{"compound": "BaMg₂CoGa", "space_group": "P4/mmm", "method": "r²SCAN", "elastic stiffness C11 [GPa]": 119, "elastic stiffness C12 [GPa]": 1.2, "elastic stiffness C13 [GPa]": 4.8, "elastic stiffness C33 [GPa]": 145, "elastic stiffness C44 [GPa]": 19.7, "elastic stiffness C66 [GPa]": 18.4}
{"compound": "Ag₂Au₅Al₂", "space_group": "C2/m", "method": "r²SCAN", "elastic stiffness C44 [GPa]": 27.5, "elastic stiffness C55 [GPa]": 27.1, "elastic stiffness C66 [GPa]": 36.0, "elastic stiffness C15 [GPa]": -7.6, "elastic stiffness C25 [GPa]": -14.6, "elastic stiffness C35 [GPa]": -18.7}